Simulation summary

According to PBEsol on r2SCAN geometries, slip by 1/2[1-10] on the (110) plane in cubic CoSi2 in Fm-3m, cubic (slip between atomic layers separated by 1.88 Å) (remark: not checked against measurements) has an unstable SFE with out-of-plane relaxation only of 1800 mJ/m².

At the optB88-vdW//rev-vdW-DF2 level, the reaction Ti(N(CH3)2)4(g) + 3/2 [AlI3]2(g) + 5/2 H2(g) → Al3Ti(s) + 4 CH3NCH2(g) + 9 HI(g) (remark: this method missed its lab check, putting depositions too far uphill) shows a ΔE_elec of reaction of 15.54 eV, a Gibbs free energy of reaction at 200 °C and 1 bar partial pressure of each gas of 9.07 eV, a Gibbs free energy of reaction at 300 °C and 1 bar partial pressure of each gas of 7.92 eV and a Gibbs free energy of reaction at 400 °C and 1 bar partial pressure of each gas of 6.78 eV.

At the r2SCAN+rVV10 level, an unsupported w-GaN(10-10) film (P6_3mc, 6 cation layers) (2×1 supercell, 2 HF adsorbed on each surface per 33 Å² cell) (remark: not checked against measurements) shows a deviation of the cation interplanar spacing d_1,2 from its bulk value (planes indexed from the surface, averaged over the two film surfaces) of 0.1 %, a deviation of the cation interplanar spacing d_2,3 from its bulk value (planes indexed from the surface, averaged over the two film surfaces) of -0.1 % and a deviation of the cation interplanar spacing d_3,4 from its bulk value (planes indexed from the surface, averaged over the two film surfaces) of -0.1 %.

At the harmonic transition-state theory on optB88-vdW//rev-vdW-DF2 level, the reaction C2H6* → 2 CH3* on Al-terminated θ-CuAl2(001) (remark: the same calculation in rev-vdW-DF2 missed its lab check on barriers) shows a log₁₀ of the forward rate constant kf (s⁻¹) at 200 °C of -16.2, a log₁₀ of the forward rate constant kf (s⁻¹) at 300 °C of -11.2, a log₁₀ of the forward rate constant kf (s⁻¹) at 400 °C of -7.8, a log10 of the reverse rate coefficient in s⁻¹ per surface site at 300 °C, for unit coverages of the reacting species of -14.0 and a log10 of the fraction of gas-phase collisions with the surface that lead to reaction at 300 °C of -22.8.

At the LAK on r2SCAN geometries level, interstitial H (charge 0; as H on metal; nearest metals Zn at 1.8 Å, Ga at 2.0 Å, Zn at 2.7 Å, In at 3.1 Å and Ga at 3.1 Å) in amorphous InGaZnO4 (cooled at 270 K/ps) (remark: not checked against measurements; a learned potential made the glass; the structure isn't a minimum in HSE06; this form is never the stable one in HSE06) shows a standard deviation of the complete electron paramagnetic resonance line shape from hyperfine coupling to indium, gallium and hydrogen nuclei of 19.3 mT, a standard deviation σ of the entire In, Ga and H hyperfine pattern in ESR after removing the nucleus with the largest contribution of 7.9 mT and a spin participation ratio (as a fraction of a cell of about 170 atoms) of 0.034.

According to r²SCAN, Ca_{Al} in corundum (Al2O3) (total magnetization (μB): 3 for q = +2, 2 for q = +1) (remark: the spin is unsure; one charge would lose its carrier to a band; this method missed its lab check) has a double donor level (2+/+) above Ev of -0.26 eV and a double donor level (2+/+) below Ec of 7.41 eV.

At the rev-vdW-DF2//r2SCAN+rVV10 level, NMe3 adsorbed on hydroxylated monoclinic HfO2(-111), with 2.3 terminal OH and 2.3 bridging OH per nm² (undissociated, 0.76 molecules/nm²) (remark: not checked against measurements) shows an adsorption energy (negative if bound) of -1.20 eV.

At the optB88-vdW//rev-vdW-DF2 level, the reaction Ni(CH2CHCH)* → Ni* + CH2CHCH* on Si-terminated NiSi2(111) (remark: this method puts whole depositions too far uphill) shows a reaction energy with each species adsorbed separately of -0.41 eV.